First-principles data

InAlP2 (P-4m2) with C on 12.5% of the Al sites (1.4×10²¹ cm⁻³), ordered alloy, periodic array of neutral dopants, at the undoped r2SCAN lattice, site symmetry m, no spin-orbit coupling
functional: TASK on r²SCAN geometries
remark: not checked against measurements; another form is close in energy, and other methods may prefer it; the valence band edge is ill-defined
calculated band centre of the majority-spin C p impurity band in the band gap above the VBM: 0.63 eV
calculated lowest energy of the majority-spin C p-like state in the forbidden gap, measured from the valence-band maximum: 0.51 eV
calculated majority-spin C p gap-level top, E − E_VBM: 0.74 eV
fractional occupation of the in-gap C p level in the majority spin channel: 100 %
share on C of the majority-spin C p level in the gap: 31 %

cubic BN (F-43m) with C on 3.12% of the B sites (2.7×10²¹ cm⁻³), periodic array of neutral dopants, at the undoped r2SCAN lattice, site symmetry 3m, no spin-orbit coupling
functional: r2SCAN meta-GGA
remark: not checked against measurements
calculated band centre of the majority-spin C p impurity band in the band gap above the VBM: 3.36 eV
calculated lowest energy of the majority-spin C p-like state in the forbidden gap, measured from the valence-band maximum: 3.08 eV
calculated majority-spin C p gap-level top, E − E_VBM: 3.48 eV
fractional occupation of the in-gap C p level in the majority spin channel: 100 %
share on C of the majority-spin C p level in the gap: 45 %